Simulation summary

KZnP, (11-20) film, t ≈ 8 Å, outermost K atoms replaced with Rb by PBEsol → electron affinity (EA) 2.15 eV
(110) SrPbSe2 surface (space group P4/mmm, no. 123), 9.2 Å thick film by r2SCAN → electron affinity (EA) 3.13 eV